DFT results

When AgCu7 in R-3m, No. 166 is calculated with r²SCAN, the elastic tensor component C11 is 237 GPa, the elastic tensor component C12 is 116 GPa, the elastic tensor component C13 is 98.9 GPa, the elastic tensor component C33 is 249 GPa, the elastic tensor component C44 is 42.9 GPa and the elastic tensor component C14 is -24.9 GPa.